DFT results

| compound | case | theory | remark | result |
|---|---|---|---|---|
| amorphous In-Ga-Zn-O (In:Ga:Zn = 1:3:2) | Zn atom (bonded to 5 O; 3.26 Å from the defect) at an O vacancy holding one H (charge -1; as H on metal; the missing O was bonded to 1 In, 1 Ga and 1 Zn; nearest metals Zn at 1.5 Å, Ga at 1.6 Å, In at 2.4 Å, Ga at 3.1 Å and Zn at 3.3 Å) | LAK on r2SCAN geometries | such values missed their lab check; a learned potential made the glass; the structure isn't a minimum in HSE06; metals trap two of the electrons, and in HSE06 such forms are almost never as stable as charge +1 | quadrupole coupling C_Q of ⁶⁷Zn 18.6 MHz |
| amorphous In-Ga-Zn oxide (In:Ga:Zn = 5:1:6) | Zn atom (bonded to 4 O; 3.90 Å from the defect) at interstitial H (charge -1; as H on metal; nearest metals Zn at 1.6 Å, Zn at 1.7 Å, In at 2.7 Å, In at 3.4 Å and Ga at 3.6 Å) | LAK on r2SCAN geometries | such values missed their lab check; a learned potential made the glass; usually not the lowest form at this charge; includes a lasting rearrangement of the glass | quadrupole coupling C_Q of ⁶⁷Zn -18.7 MHz |
| amorphous InGaZnO4 (a-InGaZnO4) | Zn atom (bonded to 4 O; 2.25 Å from the defect) at an O vacancy (charge +2; the missing O was bonded to 3 In and 1 Zn; nearest metals In at 2.1 Å, Zn at 2.2 Å, In at 2.4 Å, In at 2.9 Å and Ga at 3.0 Å) | DFT (r2SCAN) | such values missed their lab check; a learned potential made the glass | quadrupole coupling C_Q of ⁶⁷Zn 24.0 MHz; field-gradient asymmetry η 0.53 |
| amorphous In-Zn oxide (In:Zn = 1:3) | Zn atom (bonded to 4 O; 3.09 Å from the defect) at an O vacancy holding one H (charge -1; as H on metal; the missing O was bonded to 1 In and 3 Zn; nearest metals In at 1.4 Å, Zn at 1.8 Å, Zn at 2.1 Å, Zn at 2.7 Å and Zn at 3.3 Å) | LAK on r2SCAN geometries | such values missed their lab check; a learned potential made the glass; it may ionize in a larger cell; metals trap two of the electrons, and in HSE06 such forms are almost never as stable as charge +1 | quadrupole coupling C_Q of ⁶⁷Zn -26.1 MHz |
| amorphous In-Ga-Zn oxide (In:Ga:Zn = 2:2:1) | Zn atom (bonded to 4 O; 2.75 Å from the defect) at interstitial H (charge -1; as a hydroxyl; nearest metals Zn at 2.5 Å, In at 2.7 Å, Zn at 2.7 Å, In at 3.0 Å and Ga at 3.1 Å) | LAK on r2SCAN geometries | such values missed their lab check; a learned potential made the glass; metals trap two of the electrons, and in HSE06 such forms are almost never as stable as charge +1 | quadrupole coupling C_Q of ⁶⁷Zn 13.6 MHz |
| amorphous oxide of Ga and Zn in the atomic ratio 2:1 | Zn atom (with a share of the trapped electrons; neighbours O at 1.94 and 2.04 Å; nearest metal Zn at 2.33 Å; 2.61 Å from the defect) at interstitial H (charge -1; as a hydroxyl; nearest metals Zn at 2.4 Å, Zn at 2.5 Å, Zn at 2.6 Å, Zn at 2.8 Å and Ga at 2.8 Å) | HSE06 on r2SCAN geometries | such values missed their lab check; a learned potential made the glass; metals trap two of the electrons, and in HSE06 such forms are almost never as stable as charge +1; includes a lasting rearrangement of the glass | quadrupole coupling C_Q of ⁶⁷Zn 42.8 MHz; field-gradient asymmetry η 0.60 |
| amorphous In-Ga-Zn-O (In:Ga:Zn = 1:1:2) | Zn atom (bonded to 4 O; 3.14 Å from the defect) at interstitial H (charge -1; as H on metal; nearest metals In at 1.8 Å, In at 2.0 Å, In at 2.9 Å, Zn at 3.0 Å and Zn at 3.0 Å) | DFT (r2SCAN) | such values missed their lab check; a learned potential made the glass; usually not the lowest form at this charge; includes a lasting rearrangement of the glass | quadrupole coupling C_Q of ⁶⁷Zn 29.9 MHz; field-gradient asymmetry η 0.76 |
| amorphous In-Zn oxide (In:Zn = 5:1) | Zn atom (bonded to 4 O; 2.68 Å from the defect) at an O vacancy (charge +2; the missing O was bonded to 1 In and 2 Zn; nearest metals In at 2.4 Å, Zn at 2.4 Å, Zn at 2.7 Å, In at 3.6 Å and In at 3.7 Å) | DFT (r2SCAN) | such values missed their lab check; a learned potential made the glass | quadrupole coupling C_Q of ⁶⁷Zn -23.5 MHz; field-gradient asymmetry η 0.82 |
| amorphous In-Ga-Zn oxide (In:Ga:Zn = 1:1:4) | Zn atom (bonded to 4 O at 1.88 to 2.04 Å), defect-free, quenched sample 4 | LAK on r2SCAN geometries | such values missed their lab check; a learned potential made the glass | quadrupole coupling C_Q of ⁶⁷Zn 24.6 MHz |
| amorphous In-Ga-Zn oxide (In:Ga:Zn = 3:1:2) | Zn atom (bonded to 4 O at 1.90 to 2.07 Å), defect-free, quenched sample 6 | r2SCAN with semicore states | such values missed their lab check; a learned potential made the glass | quadrupole coupling C_Q of ⁶⁷Zn 19.0 MHz |
| amorphous In-Ga-Zn-O (In:Ga:Zn = 3:2:1) | Zn atom (bonded to 5 O; 2.40 Å from the defect) at interstitial H (charge +1; as a hydroxyl; nearest metals Zn at 2.4 Å, Ga at 2.5 Å, In at 2.6 Å, In at 2.9 Å and Ga at 3.0 Å) | DFT (r2SCAN) | such values missed their lab check; a learned potential made the glass | quadrupole coupling C_Q of ⁶⁷Zn -24.7 MHz; field-gradient asymmetry η 0.38 |
| amorphous In-Ga-Zn-O (In:Ga:Zn = 5:1:3) | Zn atom (neighbours O at 1.93, 2.02 and 2.06 Å; H at 1.64 Å; nearest metal Zn at 2.74 Å; 1.64 Å from the defect) at an O vacancy holding one H (charge +1; as H on metal; the missing O was bonded to 2 In and 2 Zn; nearest metals Zn at 1.7 Å, In at 2.5 Å, In at 2.7 Å, Zn at 2.8 Å and Ga at 3.1 Å) | DFT (r2SCAN) | such values missed their lab check; a learned potential made the glass; includes a lasting rearrangement of the glass; the sign means little, as η is near 1 | quadrupole coupling C_Q of ⁶⁷Zn 24.0 MHz; field-gradient asymmetry η 0.87 |
| amorphous oxide of Ga and Zn in the atomic ratio 1:5 | Zn atom (bonded to 4 O; to 5 O without the defect; 2.70 Å from the defect) at an O vacancy holding one H (charge -1; as H on metal; the missing O was bonded to 4 Zn; nearest metals Zn at 1.7 Å, Zn at 2.1 Å, Zn at 2.2 Å, Zn at 2.7 Å and Ga at 3.1 Å) | LAK on r2SCAN geometries | such values missed their lab check; a learned potential made the glass; it may ionize in a larger cell; metals trap two of the electrons, and in HSE06 such forms are almost never as stable as charge +1 | quadrupole coupling C_Q of ⁶⁷Zn 23.2 MHz |
| amorphous In-Ga-Zn-O (In:Ga:Zn = 1:3:6) | Zn atom (bonded to 5 O; 2.45 Å from the defect) at interstitial H (charge -1; as a hydroxyl; nearest metals Zn at 2.5 Å, Zn at 2.6 Å, Zn at 2.7 Å, Ga at 2.8 Å and Ga at 2.8 Å) | HSE06 on r2SCAN geometries | such values missed their lab check; a learned potential made the glass; metals trap two of the electrons, and in HSE06 such forms are almost never as stable as charge +1 | quadrupole coupling C_Q of ⁶⁷Zn 11.8 MHz |
| amorphous In-Ga-Zn-O (In:Ga:Zn = 2:1:2) | Zn atom (bonded to 4 O; 3.42 Å from the defect) at an O vacancy (charge +2; the missing O was bonded to 3 In; nearest metals In at 2.5 Å, In at 2.5 Å, In at 2.5 Å, In at 3.3 Å and Zn at 3.4 Å) | DFT (r2SCAN) | such values missed their lab check; a learned potential made the glass; includes a lasting rearrangement of the glass | quadrupole coupling C_Q of ⁶⁷Zn 13.0 MHz; field-gradient asymmetry η 0.36 |
| amorphous In-Ga-Zn-O (In:Ga:Zn = 1:2:1) | Zn atom (bonded to 4 O at 1.86 to 2.04 Å), non-defective cell, melt-quench realization 4 | LAK on r2SCAN geometries | such values missed their lab check; a learned potential made the glass; the sign means little, as η is near 1 | quadrupole coupling C_Q of ⁶⁷Zn 26.0 MHz |
| amorphous oxide of In and Zn in the atomic ratio 1:1 | Zn atom (bonded to 4 O at 1.97 to 2.02 Å), non-defective cell, melt-quench realization 4 | r2SCAN with semicore states | such values missed their lab check; a learned potential made the glass | quadrupole coupling C_Q of ⁶⁷Zn 33.0 MHz |
| amorphous oxide of Ga and Zn in the atomic ratio 1:2 | Zn atom (bonded to 4 O at 1.93 to 2.01 Å), non-defective cell, melt-quench realization 1 | DFT (r2SCAN) | such values missed their lab check; a learned potential made the glass | quadrupole coupling C_Q of ⁶⁷Zn 24.8 MHz; field-gradient asymmetry η 0.28 |
| amorphous oxide of Ga and Zn in the atomic ratio 1:1 | Zn atom (bonded to 4 O; 3.89 Å from the defect) at interstitial H (charge +1; as a hydroxyl; nearest metals Ga at 2.2 Å, Zn at 2.4 Å, Zn at 2.5 Å, Zn at 2.6 Å and Ga at 2.7 Å) | DFT (r2SCAN) | such values missed their lab check; a learned potential made the glass | quadrupole coupling C_Q of ⁶⁷Zn 9.6 MHz; field-gradient asymmetry η 0.06 |
| amorphous In-Ga-Zn-O (In:Ga:Zn = 4:2:3) | Zn atom (bonded to 4 O; 3.79 Å from the defect) at interstitial H (charge -1; as H on metal; nearest metals Zn at 1.6 Å, In at 2.1 Å, In at 2.9 Å, In at 3.0 Å and In at 3.1 Å) | DFT (r2SCAN) | such values missed their lab check; a learned potential made the glass; usually not the lowest form at this charge | quadrupole coupling C_Q of ⁶⁷Zn -19.6 MHz; field-gradient asymmetry η 0.25 |
| amorphous In-Ga-Zn-O (In:Ga:Zn = 3:1:1) | Zn atom (bonded to 5 O at 2.01 to 2.10 Å), non-defective cell, melt-quench realization 4 | LAK on r2SCAN geometries | such values missed their lab check; a learned potential made the glass | quadrupole coupling C_Q of ⁶⁷Zn 8.9 MHz |
| amorphous In-Zn oxide (In:Zn = 1:5) | Zn atom (bonded to 4 O; 2.39 Å from the defect) at interstitial H (charge -1; as a hydroxyl; nearest metals In at 2.3 Å, Zn at 2.4 Å, Zn at 2.5 Å, Zn at 2.5 Å and Zn at 2.6 Å) | LAK on r2SCAN geometries | such values missed their lab check; a learned potential made the glass; metals trap two of the electrons, and in HSE06 such forms are almost never as stable as charge +1 | quadrupole coupling C_Q of ⁶⁷Zn -17.2 MHz |